Calculated properties

short-circuited capacitor of tetragonal P4mm PbZr0.5Ti0.5O3(001) with Co-terminated CoAl(001) electrodes, 16 cation planes thick, ending in (Zr,Ti)O2 below and PbO above, ordered alloy, CsCl-type CoAl strained to fit the film, abrupt single-domain model, polarized toward the top interface, planes counted from the interface that the polarization points away from
functional: r2SCAN+rVV10
remark: not checked against measurements
layer-averaged cation Bader charge (cation layer 7): 2.46 e
layer-averaged cation Bader charge (cation layer 8): 1.40 e
layer-averaged cation Bader charge (cation layer 9): 2.46 e
layer-averaged cation Bader charge (cation layer 10): 1.40 e
layer-averaged cation Bader charge (cation layer 11): 2.46 e
layer-averaged cation Bader charge (cation layer 12): 1.40 e

the gas-phase ligand exchange Mo(CH3)3Cl2 + Al(CH3)3 → Mo(CH3)4Cl + Al(CH3)2Cl
functional: CCSD(T)//ωB97X-D3(BJ)
remark: not checked against measurements
H(products) − H(reactants) at 298 K: -35.7 kJ/mol

BN (boron nitride) in F-43m, K replacing B
functional: r2SCAN with HSE06 band edges + a polaron self-interaction correction
remark: not converged with the cell's size; may be too deep; the host's gap may be too narrow
(2-/-) charge transition level above the VBM: 3.65 eV
(2-/-) charge transition level below the CBM: 2.14 eV

wurtzite GaN in P63mc, Rh on Ga's site, charge 0, spin 1, about C3v symmetry, nucleus: Ga with 4 N at 1.94 to 1.96 Å, 3.22 Å from the atom with the most spin, mean of 3 alike
functional: PBEsol on HSE06 geometries
remark: the isotropic part lacks core polarization
A_iso(⁶⁹Ga): 22.1 MHz
anisotropic part (A∥ − a_iso)/2 of the ⁶⁹Ga hyperfine interaction: 1.56 MHz

unpassivated clean GaAs(110) surface, reaction In(CH3)3(g) → In(CH3)2* + CH3* (dissociative adsorption; In(CH3)2 goes to the As atom and CH3 to the Ga atom) at two top atoms that face each other across a trough (bare Ga and bare As), 1.35 nm² cell
functional: r2SCAN+rVV10
formed In-As bond length in the final state (FS): 2.70 Å
formed C-Ga bond length in the final state (FS): 2.02 Å

Mn/Pt(111) (single adatom), unreacted with the surface
functional: r2SCAN+rVV10
remark: this method missed its lab check; the program warned about an electronic state
energy gain on adsorption of an isolated atom, E(slab) + E(free atom) − E(adatom/slab): 4.27 eV

reaction Al(hfac)(CH3)2* → Al(hfac)(CH3)* + CH3* on Rh(100), hfac: hexafluoroacetylacetonate
functional: rev-vdW-DF2
dTS(Al-C), breaking bond: 2.77 Å
modulus of the imaginary harmonic frequency of the transition structure on a rigid slab: 90 1/cm
Bader charge on the adsorbate in the transition state (net): -0.07 e
zero-point energy correction to the forward activation energy: -0.03 eV

reaction NiCp(NO)* → Ni(Cp)* + NO* on Al/Ni-terminated NiAl(110) precovered with 4.3 C2H5 per nm², 0.94 nm² cell
functional: harmonic transition-state theory on optB88-vdW//rev-vdW-DF2
remark: the same calculation in rev-vdW-DF2 missed its lab check on clean surfaces' barriers; the barrier may be too high, as the path starts above the reactants' lowest state; the layer rearranges into a higher form than its reference, and a lower one may exist; may be too fast, as any rise to the separated fragments isn't counted
log10 of the reactive uptake coefficient at 300 °C, excluding site blocking by the layer: 0.0